Computed values

According to r2SCAN + spin-orbit coupling, hole carriers in Ag$_2$InAlSe$_4$ (space group I$\bar{4}$) (remark: The undoped crystal's own electrons and holes change the coefficient by 10 μV/K or more up to 10¹⁸ per cm³ at 900 K, and the second set's often at heavier doping and lower temperature too. Those values hang on the gap, and on giving electrons and holes the same relaxation time. r2SCAN usually makes a gap too narrow. HSE06 gives these bands a gap of 1.57 eV) has a Seebeck coefficient at 600 K and a carrier concentration of 1e+18 cm⁻³ of 691 uV/K, a Seebeck coefficient at 600 K and a carrier concentration of 1e+19 cm⁻³ of 493 uV/K, a Seebeck coefficient at 600 K and a carrier concentration of 1e+20 cm⁻³ of 303 uV/K and a Seebeck coefficient at 600 K and a carrier concentration of 1e+21 cm⁻³ of 142 uV/K. At the r2SCAN + spin-orbit coupling level, hole carriers in anorpiment (As$_2$S$_3$) shows a Seebeck coefficient at 600 K and a carrier concentration of 1e+18 cm⁻³ of 631 uV/K, a Seebeck coefficient at 600 K and a carrier concentration of 1e+19 cm⁻³ of 433 uV/K, a Seebeck coefficient at 600 K and a carrier concentration of 1e+20 cm⁻³ of 239 uV/K and a Seebeck coefficient at 600 K and a carrier concentration of 1e+21 cm⁻³ of 78 uV/K. According to HSE06 + spin-orbit coupling, electron carriers in Al$_2$O$_3$ (space group C2/m) has a Seebeck coefficient at 600 K and a carrier concentration of 1e+18 cm⁻³ of -463 uV/K, a Seebeck coefficient at 600 K and a carrier concentration of 1e+19 cm⁻³ of -269 uV/K and a Seebeck coefficient at 600 K and a carrier concentration of 1e+20 cm⁻³ of -102 uV/K. At the r2SCAN + spin-orbit coupling level, electron carriers in ScBr$_3$ (space group R$\bar{3}$) shows a Seebeck coefficient at 600 K and a carrier concentration of 1e+18 cm⁻³ of -822 uV/K, a Seebeck coefficient at 600 K and a carrier concentration of 1e+19 cm⁻³ of -623 uV/K, a Seebeck coefficient at 600 K and a carrier concentration of 1e+20 cm⁻³ of -425 uV/K and a Seebeck coefficient at 600 K and a carrier concentration of 1e+21 cm⁻³ of -225 uV/K. At the r2SCAN + spin-orbit coupling level, hole carriers in RbAsF$_6$ (space group R$\bar{3}$) (remark: The holes are so heavy that they may hop rather than move in bands, which the calculation assumes) shows a Seebeck coefficient at 600 K and a carrier concentration of 1e+18 cm⁻³ of 916 uV/K, a Seebeck coefficient at 600 K and a carrier concentration of 1e+19 cm⁻³ of 718 uV/K, a Seebeck coefficient at 600 K and a carrier concentration of 1e+20 cm⁻³ of 520 uV/K and a Seebeck coefficient at 600 K and a carrier concentration of 1e+21 cm⁻³ of 322 uV/K. At the r2SCAN + spin-orbit coupling level, hole carriers in ordered MgTe$_{0.5}$Se$_{0.5}$ (space group I$\bar{4}$2d) shows a Seebeck coefficient at 600 K and a carrier concentration of 1e+18 cm⁻³ of 697 uV/K, a Seebeck coefficient at 600 K and a carrier concentration of 1e+19 cm⁻³ of 500 uV/K, a Seebeck coefficient at 600 K and a carrier concentration of 1e+20 cm⁻³ of 308 uV/K and a Seebeck coefficient at 600 K and a carrier concentration of 1e+21 cm⁻³ of 138 uV/K. According to HSE06 + spin-orbit coupling, hole carriers in SrCaMgSbP (space group Cmc2$_1$) has a Seebeck coefficient at 600 K and a carrier concentration of 1e+18 cm⁻³ of 589 uV/K, a Seebeck coefficient at 600 K and a carrier concentration of 1e+19 cm⁻³ of 392 uV/K, a Seebeck coefficient at 600 K and a carrier concentration of 1e+20 cm⁻³ of 206 uV/K and a Seebeck coefficient at 600 K and a carrier concentration of 1e+21 cm⁻³ of 70 uV/K. According to HSE06 + spin-orbit coupling, electrons in TeO3 (space group C2/m) has a Seebeck coefficient at 600 K and a carrier concentration of 1e+18 cm⁻³ of -485 uV/K, a Seebeck coefficient at 600 K and a carrier concentration of 1e+19 cm⁻³ of -290 uV/K and a Seebeck coefficient at 600 K and a carrier concentration of 1e+20 cm⁻³ of -119 uV/K. According to r2SCAN + spin-orbit coupling, holes in MgInGaSe4 (space group I-4) has a Seebeck coefficient at 600 K and a carrier concentration of 1e+18 cm⁻³ of 715 uV/K, a Seebeck coefficient at 600 K and a carrier concentration of 1e+19 cm⁻³ of 517 uV/K, a Seebeck coefficient at 600 K and a carrier concentration of 1e+20 cm⁻³ of 322 uV/K and a Seebeck coefficient at 600 K and a carrier concentration of 1e+21 cm⁻³ of 148 uV/K. At the r2SCAN + spin-orbit coupling level, hole carriers in Pt$_2$CuAl (space group P4/mmm) (remark: The undoped crystal's own electrons and holes change the coefficient by 10 μV/K or more up to 10²¹ per cm³ at 300 K, up to 10²¹ at 600 K and up to 10²¹ at 900 K, and the second set's often at heavier doping and lower temperature too. Those values hang on the overlap, and on giving electrons and holes the same relaxation time) shows a Seebeck coefficient at 600 K and a carrier concentration of 1e+18 cm⁻³ of 10 uV/K, a Seebeck coefficient at 600 K and a carrier concentration of 1e+19 cm⁻³ of 10 uV/K, a Seebeck coefficient at 600 K and a carrier concentration of 1e+20 cm⁻³ of 10 uV/K and a Seebeck coefficient at 600 K and a carrier concentration of 1e+21 cm⁻³ of 10 uV/K. According to r2SCAN + spin-orbit coupling, electron carriers in ordered Ga$_{0.5}$Al$_{0.5}$Sb (space group P$\bar{4}$m2) (remark: The undoped crystal's own electrons and holes change the coefficient by 10 μV/K or more up to 10¹⁸ per cm³ at 900 K, and the second set's often at heavier doping and lower temperature too. Those values hang on the gap, and on giving electrons and holes the same relaxation time. r2SCAN usually makes a gap too narrow. HSE06 gives these bands a gap of 0.86 eV) has a Seebeck coefficient at 600 K and a carrier concentration of 1e+18 cm⁻³ of -409 uV/K, a Seebeck coefficient at 600 K and a carrier concentration of 1e+19 cm⁻³ of -226 uV/K and a Seebeck coefficient at 600 K and a carrier concentration of 1e+20 cm⁻³ of -104 uV/K. According to r2SCAN + spin-orbit coupling, electron carriers in Ba$_5$SrTe$_6$ (space group C2/m) has a Seebeck coefficient at 600 K and a carrier concentration of 1e+18 cm⁻³ of -577 uV/K, a Seebeck coefficient at 600 K and a carrier concentration of 1e+19 cm⁻³ of -380 uV/K, a Seebeck coefficient at 600 K and a carrier concentration of 1e+20 cm⁻³ of -190 uV/K and a Seebeck coefficient at 600 K and a carrier concentration of 1e+21 cm⁻³ of -55 uV/K. At the HSE06 + spin-orbit coupling level, hole carriers in BiAlF$_6$ (space group R$\bar{3}$) (remark: The holes are so heavy that they may hop rather than move in bands, which the calculation assumes) shows a Seebeck coefficient at 600 K and a carrier concentration of 1e+18 cm⁻³ of 811 uV/K, a Seebeck coefficient at 600 K and a carrier concentration of 1e+19 cm⁻³ of 612 uV/K, a Seebeck coefficient at 600 K and a carrier concentration of 1e+20 cm⁻³ of 414 uV/K and a Seebeck coefficient at 600 K and a carrier concentration of 1e+21 cm⁻³ of 216 uV/K. At the r2SCAN + spin-orbit coupling level, electrons in AgAlO2 (space group Pna21) shows a Seebeck coefficient at 600 K and a carrier concentration of 1e+18 cm⁻³ of -463 uV/K, a Seebeck coefficient at 600 K and a carrier concentration of 1e+19 cm⁻³ of -269 uV/K and a Seebeck coefficient at 600 K and a carrier concentration of 1e+20 cm⁻³ of -104 uV/K. At the HSE06 level, hole carriers in DySI (space group Pmmn) shows a Seebeck coefficient at 600 K and a carrier concentration of 1e+18 cm⁻³ of 671 uV/K, a Seebeck coefficient at 600 K and a carrier concentration of 1e+19 cm⁻³ of 473 uV/K, a Seebeck coefficient at 600 K and a carrier concentration of 1e+20 cm⁻³ of 278 uV/K and a Seebeck coefficient at 600 K and a carrier concentration of 1e+21 cm⁻³ of 110 uV/K. According to HSE06 + spin-orbit coupling, electron carriers in Cu$_2$CdO$_4$ (space group I4$_1$/amd) has a Seebeck coefficient at 600 K and a carrier concentration of 1e+18 cm⁻³ of -715 uV/K, a Seebeck coefficient at 600 K and a carrier concentration of 1e+19 cm⁻³ of -517 uV/K, a Seebeck coefficient at 600 K and a carrier concentration of 1e+20 cm⁻³ of -320 uV/K and a Seebeck coefficient at 600 K and a carrier concentration of 1e+21 cm⁻³ of -139 uV/K. According to r2SCAN + spin-orbit coupling, positive charge carriers (holes) in Tl2HgSnTe4 (space group I-42m) (remark: The undoped crystal's own electrons and holes change the coefficient by 10 μV/K or more up to 10¹⁸ per cm³ at 300 K, up to 10¹⁹ at 600 K and up to 10²⁰ at 900 K, and the second set's often at heavier doping and lower temperature too. Those values, of which some even have their sign reversed, hang on the gap, and on giving electrons and holes the same relaxation time. r2SCAN usually makes a gap too narrow. HSE06 gives these bands a gap of 0.38 eV) has a Seebeck coefficient at 600 K and a carrier concentration of 1e+18 cm⁻³ of -132 uV/K, a Seebeck coefficient at 600 K and a carrier concentration of 1e+19 cm⁻³ of 95 uV/K, a Seebeck coefficient at 600 K and a carrier concentration of 1e+20 cm⁻³ of 127 uV/K and a Seebeck coefficient at 600 K and a carrier concentration of 1e+21 cm⁻³ of 67 uV/K. At the HSE06 + spin-orbit coupling level, electron carriers in Ba$_2$SrHf$_2$O$_7$ (space group I4/mmm) shows a Seebeck coefficient at 600 K and a carrier concentration of 1e+18 cm⁻³ of -668 uV/K, a Seebeck coefficient at 600 K and a carrier concentration of 1e+19 cm⁻³ of -470 uV/K, a Seebeck coefficient at 600 K and a carrier concentration of 1e+20 cm⁻³ of -276 uV/K and a Seebeck coefficient at 600 K and a carrier concentration of 1e+21 cm⁻³ of -87 uV/K. At the r2SCAN + spin-orbit coupling level, hole carriers in Cu$_2$Ga$_2$TeSe$_3$ (space group C2) (remark: The undoped crystal's own electrons and holes change the coefficient by 10 μV/K or more up to 10¹⁸ per cm³ at 600 K and up to 10¹⁹ at 900 K, and the second set's often at heavier doping and lower temperature too. Those values, of which some even have their sign reversed, hang on the gap, and on giving electrons and holes the same relaxation time. r2SCAN usually makes a gap too narrow. HSE06 gives these bands a gap of 1.22 eV) shows a Seebeck coefficient at 600 K and a carrier concentration of 1e+18 cm⁻³ of 557 uV/K, a Seebeck coefficient at 600 K and a carrier concentration of 1e+19 cm⁻³ of 412 uV/K, a Seebeck coefficient at 600 K and a carrier concentration of 1e+20 cm⁻³ of 234 uV/K and a Seebeck coefficient at 600 K and a carrier concentration of 1e+21 cm⁻³ of 110 uV/K. According to HSE06 + spin-orbit coupling, electrons in Cd(OH)Cl (space group P63mc) has a Seebeck coefficient at 600 K and a carrier concentration of 1e+18 cm⁻³ of -440 uV/K, a Seebeck coefficient at 600 K and a carrier concentration of 1e+19 cm⁻³ of -247 uV/K and a Seebeck coefficient at 600 K and a carrier concentration of 1e+20 cm⁻³ of -88 uV/K. At the HSE06 + spin-orbit coupling level, electrons in Ag3PO4 (space group C2/c) shows a Seebeck coefficient at 600 K and a carrier concentration of 1e+18 cm⁻³ of -509 uV/K, a Seebeck coefficient at 600 K and a carrier concentration of 1e+19 cm⁻³ of -313 uV/K and a Seebeck coefficient at 600 K and a carrier concentration of 1e+20 cm⁻³ of -136 uV/K. According to r2SCAN + spin-orbit coupling, hole carriers in ordered SnSe$_{0.25}$S$_{0.75}$ (space group Pm) (remark: The undoped crystal's own electrons and holes change the coefficient by 10 μV/K or more up to 10¹⁸ per cm³ at 900 K, and the second set's often at heavier doping and lower temperature too. Those values hang on the gap, and on giving electrons and holes the same relaxation time. r2SCAN usually makes a gap too narrow. HSE06 gives these bands a gap of 0.99 eV) has a Seebeck coefficient at 600 K and a carrier concentration of 1e+18 cm⁻³ of 552 uV/K, a Seebeck coefficient at 600 K and a carrier concentration of 1e+19 cm⁻³ of 354 uV/K, a Seebeck coefficient at 600 K and a carrier concentration of 1e+20 cm⁻³ of 158 uV/K and a Seebeck coefficient at 600 K and a carrier concentration of 1e+21 cm⁻³ of 69 uV/K. According to HSE06 + spin-orbit coupling, hole carriers in La$_2$N$_2$Se (space group C2/c) has a Seebeck coefficient at 600 K and a carrier concentration of 1e+18 cm⁻³ of 672 uV/K, a Seebeck coefficient at 600 K and a carrier concentration of 1e+19 cm⁻³ of 473 uV/K, a Seebeck coefficient at 600 K and a carrier concentration of 1e+20 cm⁻³ of 277 uV/K and a Seebeck coefficient at 600 K and a carrier concentration of 1e+21 cm⁻³ of 101 uV/K. At the HSE06 + spin-orbit coupling level, holes in SrSnF4 (space group P4/nmm) shows a Seebeck coefficient at 600 K and a carrier concentration of 1e+18 cm⁻³ of 795 uV/K, a Seebeck coefficient at 600 K and a carrier concentration of 1e+19 cm⁻³ of 597 uV/K, a Seebeck coefficient at 600 K and a carrier concentration of 1e+20 cm⁻³ of 399 uV/K and a Seebeck coefficient at 600 K and a carrier concentration of 1e+21 cm⁻³ of 200 uV/K. At the HSE06 + spin-orbit coupling level, hole carriers in In$_2$GeSe$_4$ (space group C2/m) shows a Seebeck coefficient at 600 K and a carrier concentration of 1e+18 cm⁻³ of 488 uV/K, a Seebeck coefficient at 600 K and a carrier concentration of 1e+19 cm⁻³ of 391 uV/K, a Seebeck coefficient at 600 K and a carrier concentration of 1e+20 cm⁻³ of 206 uV/K and a Seebeck coefficient at 600 K and a carrier concentration of 1e+21 cm⁻³ of 78 uV/K. At the HSE06 + spin-orbit coupling level, electron carriers in rock-salt InN shows a Seebeck coefficient at 600 K and a carrier concentration of 1e+18 cm⁻³ of -297 uV/K and a Seebeck coefficient at 600 K and a carrier concentration of 1e+19 cm⁻³ of -125 uV/K. According to r2SCAN + spin-orbit coupling, electron carriers in MgGaAlSe$_4$ (space group I$\bar{4}$) has a Seebeck coefficient at 600 K and a carrier concentration of 1e+18 cm⁻³ of -423 uV/K, a Seebeck coefficient at 600 K and a carrier concentration of 1e+19 cm⁻³ of -236 uV/K, a Seebeck coefficient at 600 K and a carrier concentration of 1e+20 cm⁻³ of -121 uV/K and a Seebeck coefficient at 600 K and a carrier concentration of 1e+21 cm⁻³ of -69 uV/K. At the HSE06 + spin-orbit coupling level, electron carriers in Ba$_2$SrUO$_6$ (space group P2$_1$/c) (remark: The electrons are so heavy that they may hop rather than move in bands, which the calculation assumes) shows a Seebeck coefficient at 600 K and a carrier concentration of 1e+18 cm⁻³ of -802 uV/K, a Seebeck coefficient at 600 K and a carrier concentration of 1e+19 cm⁻³ of -604 uV/K, a Seebeck coefficient at 600 K and a carrier concentration of 1e+20 cm⁻³ of -405 uV/K and a Seebeck coefficient at 600 K and a carrier concentration of 1e+21 cm⁻³ of -200 uV/K. At the HSE06 + spin-orbit coupling level, hole carriers in LiNb$_3$O$_8$ (space group C2/c) shows a Seebeck coefficient at 600 K and a carrier concentration of 1e+18 cm⁻³ of 760 uV/K, a Seebeck coefficient at 600 K and a carrier concentration of 1e+19 cm⁻³ of 562 uV/K, a Seebeck coefficient at 600 K and a carrier concentration of 1e+20 cm⁻³ of 366 uV/K and a Seebeck coefficient at 600 K and a carrier concentration of 1e+21 cm⁻³ of 183 uV/K. According to HSE06 + spin-orbit coupling, electron carriers in BaB$_2$O$_4$ (space group R3c) has a Seebeck coefficient at 600 K and a carrier concentration of 1e+18 cm⁻³ of -500 uV/K, a Seebeck coefficient at 600 K and a carrier concentration of 1e+19 cm⁻³ of -304 uV/K and a Seebeck coefficient at 600 K and a carrier concentration of 1e+20 cm⁻³ of -129 uV/K. At the HSE06 + spin-orbit coupling level, electrons in BaGeSi3O9 (space group P-6c2) shows a Seebeck coefficient at 600 K and a carrier concentration of 1e+18 cm⁻³ of -502 uV/K, a Seebeck coefficient at 600 K and a carrier concentration of 1e+19 cm⁻³ of -306 uV/K and a Seebeck coefficient at 600 K and a carrier concentration of 1e+20 cm⁻³ of -130 uV/K. At the r2SCAN + spin-orbit coupling level, electron carriers in CaB$_2$S$_4$ (space group Cccm) shows a Seebeck coefficient at 600 K and a carrier concentration of 1e+18 cm⁻³ of -516 uV/K, a Seebeck coefficient at 600 K and a carrier concentration of 1e+19 cm⁻³ of -320 uV/K and a Seebeck coefficient at 600 K and a carrier concentration of 1e+20 cm⁻³ of -141 uV/K.